Simulation summary

We ran r2SCAN with HSE06 band edges on a native tin interstitial in beta-SnB4O7 (remark: further charges may be stable) and found that its trap level Et − Ev (4+/2+) is 1.91 eV, its trap depth Ec − Et (4+/2+) is 2.89 eV, its trap level Et − Ev (2+/+) is 3.07 eV, its trap depth Ec − Et (2+/+) is 1.72 eV, its trap level Et − Ev (+/0) is 3.10 eV and its trap depth Ec − Et (+/0) is 1.69 eV. When interstitial Ba in rock-salt BaTe (Fm-3m) is calculated with r2SCAN+rVV10 with HSE06 band edges (remark: further charges may be stable), the trap level Et − Ev (2+/+) is 2.07 eV and the trap depth Ec − Et (2+/+) is 0.24 eV. When Sn vacancy in Cu2MgSnS4 (I-42m) is calculated with HSE, the trap level Et − Ev (-/2-) is 1.20 eV and the trap depth Ec − Et (-/2-) is 0.28 eV. We ran HSE on substitutional fluorine on the sulfur site in Cd3TeS2 (Fdd2, #43) (on the 8a site, fractional coordinates 0, 0, 0.64) and found that its trap level Et − Ev (+/0) is 1.65 eV and its trap depth Ec − Et (+/0) is 0.02 eV. We ran HSE on a hydrogen interstitial defect in BaGa2Si2O8 (C2/c, #15) and found that its trap level Et − Ev (+/-) is 4.51 eV and its trap depth Ec − Et (+/-) is 1.49 eV. We ran DD-RSH-CAM on substitutional nitrogen on the oxygen site in double perovskite Ba2MgWO6 (Fm-3m, #225) (remark: further charges may be stable) and found that its trap level Et − Ev (3+/2+) is 0.99 eV, its trap depth Ec − Et (3+/2+) is 4.54 eV, its trap level Et − Ev (2+/+) is 2.18 eV, its trap depth Ec − Et (2+/+) is 3.35 eV, its trap level Et − Ev (+/-) is 2.48 eV and its trap depth Ec − Et (+/-) is 3.05 eV. When substitutional indium on the cadmium site in chalcopyrite CdSnAs2 is calculated with HSE (remark: further charges may be stable), the trap level Et − Ev (+/0) is 0.28 eV and the trap depth Ec − Et (+/0) is 0.00 eV. When substitutional zirconium on the yttrium site in X2-Y2SiO5 (on the 8f position with (x, y, z) = (0.14, 0.12, 0.84)) is calculated with r2SCAN with HSE06 band edges, the trap level Et − Ev (+/0) is 5.41 eV, the trap depth Ec − Et (+/0) is 1.10 eV, the trap level Et − Ev (0/-) is 6.09 eV and the trap depth Ec − Et (0/-) is 0.42 eV. When the nitrogen vacancy in CaMg3SiN4 (I41/a, #88) (on the 16f position with (x, y, z) = (0.1, 0.42, 0.45)) is calculated with HSE (remark: further charges may be stable), the trap level Et − Ev (3+/2+) is 0.55 eV, the trap depth Ec − Et (3+/2+) is 3.16 eV, the trap level Et − Ev (2+/+) is 0.93 eV, the trap depth Ec − Et (2+/+) is 2.77 eV, the trap level Et − Ev (+/0) is 3.45 eV and the trap depth Ec − Et (+/0) is 0.25 eV. We ran HSE on Se vacancy in W7MoSe16 (P-6m2) (site 6n at 0.5 0.5 0.37) and found that its trap level Et − Ev (0/-) is 1.02 eV and its trap depth Ec − Et (0/-) is 0.47 eV. We ran HSE on bromine on the oxygen site in K3B6O10Br (R3m, #160) (at (0.22, 0.78, 0.49) on the 9b Wyckoff position) and found that its trap level Et − Ev (+/-) is 4.21 eV and its trap depth Ec − Et (+/-) is 2.44 eV. When Ni on As's site in CsAsSe2 (Pbca) is calculated with HSE, the trap level Et − Ev (+/0) is 0.01 eV, the trap depth Ec − Et (+/0) is 1.99 eV, the trap level Et − Ev (0/-) is 0.28 eV and the trap depth Ec − Et (0/-) is 1.73 eV. When As on S's site in 1T-PtS2 (P-3m1) is calculated with r2SCAN+rVV10 with HSE06 band edges, the trap level Et − Ev (0/-) is 0.24 eV and the trap depth Ec − Et (0/-) is 0.98 eV. We ran HSE on substitutional silicon on the phosphorus site in LaAs2P3 (P21/m, #11) (crystallographic site 4f, (x, y, z) = (0.38, 0.59, 0.02)) and found that its trap level Et − Ev (0/-) is 0.02 eV and its trap depth Ec − Et (0/-) is 0.07 eV. When Bi on Si's site next to interstitial Cl in diamond cubic Si (Fd-3m) is calculated with r²SCAN (remark: Bi_Si–Cl_i(+2) is lower with its parts further apart), the trap level Et − Ev (2+/0) is 0.33 eV. We ran r2SCAN with HSE06 band edges on C on O's site in Cs2UO2(P2O7) (Pmmn) (site 2b at 0.25 0.75 0.09) (remark: further charges may be stable) and found that its trap level Et − Ev (2+/+) is 0.82 eV, its trap depth Ec − Et (2+/+) is 3.53 eV, its trap level Et − Ev (+/0) is 1.95 eV and its trap depth Ec − Et (+/0) is 2.40 eV.